Calculated properties

crystal	space group	case	measured	method	calculated E_g [eV]
ZrGeO4 (zirconium germanate)	I-4m2	(100) surface plane, 7.6 Å film	-	DFT (PBEsol)	2.78
Al2Ga3PAs4	Cm	-	-	GW (G0W0 from PBE)	1.83
AlAs (aluminum arsenide)	-	(110) slab, about 8 Å thick	-	DFT (PBEsol)	1.04
GaIn2N3 (11-20)	P3m1	6.8 Å film	-	HSE06 hybrid DFT	1.65
In2Si2O7 (indium disilicate)	C2/m	(110) surface plane, 5.2 Å film	-	HSE06@PBE	3.89
SnPb2SeTe2 (100)	Imm2	4.4 Å film	-	HSE06 hybrid DFT	1.40
Ca2Si2P3Br3	Cm	-	-	WC	0.00
Ga2Al4ZnAgHf4	P-1	-	-	PW91	0.00
Ag3Mg2Li	P-3m1	-	-	DFT (PBEsol)	0.00
Zn2CdMgO4	P3m1	-	-	HSE06@PBE	2.04
pyrite-type rhodium diselenide (001)	-	12.2 Å film	RhSe2 (IrSe2 structure, Pnma): optical gap 0.6 eV (polycrystal, n-type)	rev-vdW-DF2	0.00
TiNb4N5 (110)	I4/mmm	6.6 Å film	-	r2SCAN meta-GGA	0.00